* Er5CuS4 in C2/m: r²SCAN+rVV10 energy of formation -1.9 eV per atom
* ordered Zr$_{0.5}$Ti$_{0.5}$Si in Pmn2$_{1}$, orthorhombic: r2SCAN net moment 0.0 μB per atom